Calculated properties

Within r2SCAN on HSE06 geometries, the P_Si–V_N complex in β-Si₃N₄ [P6₃/m] (charge +1, spin 1/2, on the N site with 3 Si at a mean 1.74 Å, about C1 symmetry, nucleus: N with 1 P at 1.68 Å and 2 Si at 1.75 to 1.77 Å, 1.68 Å from the atom with the most spin) (remark: this charge is never the stable one) is found to have a ¹⁴N nuclear quadrupole coupling constant of -2.99 MHz and a N↑ − N↓ in the atom's Voronoi cell of 0.044 electrons.